Calculated properties

Task: estimate the r²SCAN result for rutile VO2 (P42/mnm).
Answer: density of electronic states g(E) within roughly 0.4 eV on either side of the Fermi level 0.449 states/eV per atom, spin polarization around the Fermi energy 99.21 % and largest atomic spin magnetic moment 1.110 μ_B

Task: estimate the PBE result for P substituting for C (site 2 of 2) in W2C (P-31m) (sublattice concentration 1/9).
Answer: density of electronic states g(E) within roughly 0.4 eV on either side of the Fermi level 0.590 states/eV per atom

Task: estimate the SCAN result for SnCSi6 (R3m).
Answer: density of electronic states g(E) within roughly 0.4 eV on either side of the Fermi level 0.090 states/eV per atom

Q: What does GFN1-xTB (tight binding) give for B substituting for Si in Ge5SiC2 (R3m) (sublattice concentration 1/4)?
A: The density of electronic states g(E) within roughly 0.4 eV on either side of the Fermi level is 0.095 states/eV per atom.